crystal	symmetry	functional	result
intermetallic Sc2RuPdGa4	Amm2, orthorhombic	r2SCAN	absorptive part of the interband relative permittivity at 0.5 eV 96; absorptive part of the interband relative permittivity at 0.75 eV 39; absorptive part of the interband relative permittivity at 1 eV 27; absorptive part of the interband relative permittivity at 1.25 eV 24; absorptive part of the interband relative permittivity at 1.5 eV 21; absorptive part of the interband relative permittivity at 2 eV 15
intermetallic Mo2Pd6Ag	P-6m2, hexagonal	r2SCAN	colour parameter L* 83; colour parameter a* 0.00; CIE 1976 b* coordinate 0.00; chroma in the CIE L*a*b* colour space 1